Calculated properties

At the PET-OMAD-S (machine-learned potential) level, a (100)-oriented surface of Y2Pt2Bi intermetallic (space group #127) (film thickness 11.8 Å) shows a surface energy of 1.21 J/m². At the PET-OMat-S (machine-learned potential) level, neutral antisite Sn on the Si sublattice in ordered Si0.5Sn0.5 (space group #69) (48-atom simulation cell, Si-rich chemical potentials) shows a defect formation energy of -0.61 eV. According to DFT (PBEsol), Mg4ZnHg3F8 (space group R-3m) (remark: doubtful: the cell and its end members may not have kept one structure) has an energy of mixing from MgHgF2 and MgZnF2 in the R-3m structure of -2.705 meV/atom. According to BEEF-vdW, neutral antisite Rh on the Ge sublattice (site 3 of 3) in strontium rhodium palladium germanide (Sr2Rh3PdGe4) (space group #115) (30-atom supercell) has a density of states within about 0.4 eV of the Fermi level of 0.609 states/eV per atom. At the EV93 level, a (110)-oriented surface of La8Zn intermetallic (space group #139) (film thickness 22.6 Å) shows a density of states within about 0.2 eV of the Fermi level of 1.427 states/eV per atom. At the LDA+U level, Cd at the Ca position in ordered Ba0.5Ca0.5FeO3 (space group #123) (1/4 substitution) shows a density of states within about 0.4 eV of the Fermi level of 0.361 states/eV per atom, a spin polarisation near the Fermi level of 21.14 %, a net spin moment of the cell of 33.41 μB and a largest spin moment on one atom of 3.847 μB. At the DFT (PBEsol) level, the (11-20) surface of Au4In2Sb (space group R-3m) (3.6 Å film) shows a computed band gap of 0.00 eV. At the DFT (r2SCAN) level, Se at the Te position in Ca2TeCl2 (space group #164) (1/6 substitution) shows a mean distance from the doped site to its 6 nearest neighbours of 3.043 Å. At the SevenNet-0 (machine-learned potential) level, neutral antisite Ta on the Fe sublattice in tantalum iron boride (Ta2FeB2) (space group #127) (vs. pure elements, 30 atoms/cell) shows a defect formation energy of 1.03 eV. According to HSE12, InAl2BAs4 (space group #160) has a mean electron mass of 0.08 electron masses. According to r2SCAN+D3(BJ), Ni2PTe2 (space group #194) has a computed band gap of 0.00 eV. At the HISS level, a (001)-oriented surface of FeCo5Ga6 intermetallic (space group #71) (film thickness 12.0 Å) shows a work function of 4.73 eV.